Crystal; Space group; Method; Result
K2GaB5O10·4H2O; C2221; r2SCAN meta-GGA; "electrons per atom (filled shells, K 3p) 6.0; band centre from the valence band top (filled shells, K 3p) -10.41 eV; electrons per atom (filled shells, Ga 4s) 0.5; band centre from the valence band top (filled shells, Ga 4s) -5.96 eV; electrons per atom (filled shells, Ga 4p) 0.8; band centre from the valence band top (filled shells, Ga 4p) -3.48 eV"
Zr11Co4Zn9; Cmmm; r2SCAN meta-GGA; "electrons per atom (filled shells, Zr 4d) 3.4; band centre from the Fermi level (filled shells, Zr 4d) -1.94 eV; electrons per atom (filled shells, Co 3d) 7.9; band centre from the Fermi level (filled shells, Co 3d) -1.98 eV; electrons per atom (filled shells, Zn 3d) 9.9; band centre from the Fermi level (filled shells, Zn 3d) -7.17 eV"
C₁₄H₁₅BrN₂O₄; No. 4; r2SCAN+rVV10; "electrons per atom (filled shells, N 2p) 3.2; band centre from the valence band top (filled shells, N 2p) -3.69 eV; electrons per atom (filled shells, Br 4p) 5.0; band centre from the valence band top (filled shells, Br 4p) -2.08 eV"
Dy₂Zn₁₇; No. 194; r2SCAN meta-GGA; "electrons per atom (filled shells, Dy 5d) 3.2; band centre from the Fermi level (filled shells, Dy 5d) -2.17 eV; electrons per atom (filled shells, Zn 3d) 10; band centre from the Fermi level (filled shells, Zn 3d) -7.79 eV"
V₆CrFe; No. 12; r2SCAN meta-GGA; "electrons per atom (filled shells, V 3d) 4.0; band centre from the Fermi level (filled shells, V 3d) -1.51 eV; electrons per atom (filled shells, Cr 3d) 5.2; band centre from the Fermi level (filled shells, Cr 3d) -1.94 eV; electrons per atom (filled shells, Fe 3d) 6.7; band centre from the Fermi level (filled shells, Fe 3d) -2.58 eV"
C₁₀H₁₀B₂N₄; No. 11; r2SCAN+rVV10; "electrons per atom (filled shells, C 2p) 2.8; band centre from the valence band top (filled shells, C 2p) -4.41 eV; electrons per atom (filled shells, H 1s) 0.8; band centre from the valence band top (filled shells, H 1s) -5.19 eV; electrons per atom (filled shells, B 2p) 2.1; band centre from the valence band top (filled shells, B 2p) -3.34 eV"
K4Ru2OCl10; I4/mmm; r2SCAN+rVV10; "electrons per atom (filled shells, Cl 3p) 5.5; band centre from the valence band top (filled shells, Cl 3p) -2.38 eV"
IrVO₅; No. 15; r2SCAN meta-GGA; "electrons per atom (filled shells, Ir 5d) 6.2; band centre from the Fermi level (filled shells, Ir 5d) -4.68 eV; electrons per atom (filled shells, V 3d) 3.0; band centre from the Fermi level (filled shells, V 3d) -4.13 eV; electrons per atom (filled shells, O 2p) 4.8; band centre from the Fermi level (filled shells, O 2p) -3.80 eV"